{"compound": "ScB4 (1 1 0) surface", "space_group": "P4/mbm, tetragonal", "system": "a half-occupied layer of Sc2B2 termination above B", "method": "r2SCAN", "tensile surface stress averaged over directions [N/m]": 0.3}
{"compound": "SrFeCoGe2", "space_group": "I-4m2", "system": "(001) surface, ending in half a plane of Sr over Ge", "method": "r2SCAN", "tensile surface stress averaged over directions [N/m]": 0.9}
{"compound": "HfCuGe2 (0 0 1) surface", "space_group": "P4/nmm, tetragonal", "system": "a half-occupied layer of Ge termination above Hf", "method": "r2SCAN", "tensile surface stress averaged over directions [N/m]": 0.3}
{"compound": "LaOs4B4", "space_group": "P42/n", "system": "(100) surface, ending in half a plane of La over Os", "method": "r2SCAN", "tensile surface stress averaged over directions [N/m]": 0.5}
{"compound": "Sm2Co5Ga2 (0001) surface", "space_group": "R-3m, rhombohedral", "system": "a half-occupied layer of Co termination above Sm", "method": "r2SCAN", "tensile surface stress averaged over directions [N/m]": 3.3}
{"compound": "Fe5Co", "space_group": "Cmmm", "system": "(130) surface, ending in half a plane of Fe2Co over 3 Fe", "method": "r2SCAN", "tensile surface stress averaged over directions [N/m]": 2.3}
{"compound": "Mo3Al2C (1 0 0) surface", "space_group": "P4132, cubic", "system": "a half-occupied layer of MoC termination above Al", "method": "r2SCAN", "tensile surface stress averaged over directions [N/m]": 1.6}
{"compound": "Ca3Tl (1 0 0) surface", "space_group": "Fm-3m, cubic", "system": "a half-occupied layer of Ca termination above CaTl", "method": "r2SCAN", "tensile surface stress averaged over directions [N/m]": 1.7}
{"compound": "hcp nickel (0001) surface", "system": "Ni termination above Ni", "method": "r2SCAN", "tensile surface stress averaged over directions [N/m]": 1.9}
{"compound": "La2MgIrO6 (0 1 0) surface", "space_group": "P21/c, monoclinic", "system": "2 O termination above La", "method": "r2SCAN", "tensile surface stress averaged over directions [N/m]": 1.6}
{"compound": "MnP-type molybdenum monoarsenide (0 0 1) surface", "system": "As termination above Mo", "method": "r2SCAN", "tensile surface stress averaged over directions [N/m]": 2.0}
{"compound": "La3Pd4Ge4 (1 0 0) surface", "space_group": "Immm, orthorhombic", "system": "La3Pd4Ge4 termination above La3Pd4Ge4", "method": "r2SCAN", "tensile surface stress averaged over directions [N/m]": 0.9}
{"compound": "LuCu5", "space_group": "F-43m", "system": "(100) surface, ending in half a plane of Cu over 2 Cu", "method": "r2SCAN", "tensile surface stress averaged over directions [N/m]": 0.6}
{"compound": "PdAu4In2 (2 2 1) surface", "space_group": "Cmmm, orthorhombic", "system": "PdAu4In2 termination above PdAu4In2", "method": "r2SCAN", "tensile surface stress averaged over directions [N/m]": 2.2}
{"compound": "SrRuIrAs2 (0 0 1) surface", "space_group": "I-4m2, tetragonal", "system": "a half-occupied layer of Sr termination above As", "method": "r2SCAN", "tensile surface stress averaged over directions [N/m]": 0.5}
{"compound": "LaZnGa", "space_group": "P63/mmc", "system": "(10-10) surface, ending in half a plane of La over ZnGa", "method": "r2SCAN", "tensile surface stress averaged over directions [N/m]": 0.4}
{"compound": "Y2Co2In (0 0 1) surface", "space_group": "Cmmm, orthorhombic", "system": "a half-occupied layer of Y termination above Co2In", "method": "r2SCAN", "tensile surface stress averaged over directions [N/m]": 0.4}
{"compound": "Y6Bi2SbTe3 (1 1 -2) surface", "space_group": "C2/m, monoclinic", "system": "Y6Bi2SbTe3 termination above Y6Bi2SbTe3", "method": "r2SCAN+rVV10", "tensile surface stress averaged over directions [N/m]": 1.3}
{"compound": "CaMg2Au (0 1 0) surface", "space_group": "Cmcm, orthorhombic", "system": "Ca termination above 2 Mg", "method": "r2SCAN", "tensile surface stress averaged over directions [N/m]": 0.3}
{"compound": "ZnTi6N4 (0 1 0) surface", "space_group": "Cmcm, orthorhombic", "system": "2 Ti termination above Zn", "method": "r2SCAN", "tensile surface stress averaged over directions [N/m]": 0.6}
{"compound": "CaMo6S8", "space_group": "R-3", "system": "(10-11) surface, ending in half a plane of Ca over S", "method": "r2SCAN", "tensile surface stress averaged over directions [N/m]": -1.0}
{"compound": "Zr3TiN4", "space_group": "R-3m", "system": "(01-12) surface, ending in half a plane of N over half a plane of Zr, half a plane of N and ZrTi", "method": "r2SCAN", "tensile surface stress averaged over directions [N/m]": 0.6}
{"compound": "Mn23C6 (1 1 1) surface", "space_group": "Fm-3m, cubic", "system": "3 Mn termination above 3 Mn and 2 C", "method": "r2SCAN", "tensile surface stress averaged over directions [N/m]": 0.7}
{"compound": "TbNi2B2", "space_group": "C2/c", "system": "(11-1) surface, ending in Tb over Ni", "method": "r2SCAN", "tensile surface stress averaged over directions [N/m]": 1.7}